Computed values

gaseous CdCl, name: cadmium monochloride; ωB97M-V//ωB97X-D3(BJ); Cd 5s share of the orbital emptied by vertical ionization: 66 %; Cl 3p share of the orbital emptied by vertical ionization: 21 %; share of the orbital emptied by vertical ionization that lies outside the free atoms' occupied shells: 10 %; root-mean-square radius of the orbital emptied by vertical ionization: 1.9 Å